Simulation summary

Formula, Case, Functional, Remark, Stable charge with the Fermi level at the VBM of monoclinic HfO2 [e], Stable charge with the Fermi level at the CBM of monoclinic HfO2 [e]
V_O–F pair near the monoclinic HfO₂(001)/amorphous SiO₂ heterointerface, "interface 1, 0.2 Å deep in the monoclinic HfO₂", TASK, one site in one model; shallow levels aren't counted; the defect moves or rebonds away from this site; includes a wider rearrangement of the stack; its depth differs with its charge, 1, -1